1. a-In–Ga–Zn–O with cation ratio In:Ga:Zn = 3:1:1, In atom (bonded to 5 O; 3.50 Å from the defect) at an O vacancy holding two H (charge 0; as two H on metals; the missing O was bonded to 1 In and 3 Zn; nearest metals Zn at 1.9 Å, Zn at 2.1 Å, In at 2.1 Å, Zn at 2.8 Å and Zn at 3.3 Å): HSE06 on r2SCAN geometries (remark: such values missed their lab check, which had only other elements; a learned potential made the glass; the sign means little, as η is near 1) ¹¹⁵In C_Q 292 MHz
2. melt-quenched amorphous InGaZnO$_4$ (quench rate 270 K/ps), In atom (bonded to 5 O; 2.72 Å from the defect) at interstitial H (charge -1; as a hydroxyl; nearest metals Ga at 2.5 Å, Ga at 2.6 Å, Zn at 2.6 Å, In at 2.7 Å and Ga at 2.8 Å): LAK on r2SCAN geometries (remark: such values missed their lab check, which had only other elements; a learned potential made the glass; it may ionize in a larger cell; metals trap two of the electrons, and in HSE06 such forms are almost never as stable as charge +1; includes a lasting rearrangement of the glass) ¹¹⁵In C_Q -176 MHz
3. a-InGaO (In:Ga = 3:1), In atom (bonded to 6 O at 2.10 to 2.24 Å), sample 3, generated by quenching, no defect introduced: DFT (r2SCAN) (remark: such values missed their lab check, which had only other elements; a learned potential made the glass; the sign means little, as η is near 1) ¹¹⁵In C_Q 121 MHz, electric-field-gradient (EFG) asymmetry η 0.94
4. a-In–Ga–Zn–O with cation ratio In:Ga:Zn = 2:1:1, In atom (bonded to 5 O; 2.15 Å from the defect) at an O vacancy holding one H (charge -1; as H on metal; the missing O was bonded to 1 In, 1 Ga and 1 Zn; nearest metals In at 2.2 Å, In at 2.6 Å, Ga at 3.3 Å, Zn at 3.6 Å and Ga at 3.8 Å): LAK on r2SCAN geometries (remark: such values missed their lab check, which had only other elements; a learned potential made the glass; it may ionize in a larger cell; metals trap two of the electrons, and in HSE06 such forms are almost never as stable as charge +1; includes a lasting rearrangement of the glass) ¹¹⁵In C_Q 298 MHz